Al(CH3)3F* dissociation into Al(CH3)3* and F* on Al-terminated Al3Ta(110) with 8.6 preadsorbed C atoms per nm², A = 1.4 nm² | rev-vdW-DF2 (remark: the layer has a lower arrangement that the search missed; the surface itself rearranges; counts from the reactant's rearranged layer; may include a further rebuilding of the surface; further bonds break past the saddle) | breaking Al-F bond distance at the TS 3.17 Å | ν_imag of the transition state (magnitude, slab frozen) 59 1/cm | change in forward activation energy on including zero-point energy -0.06 eV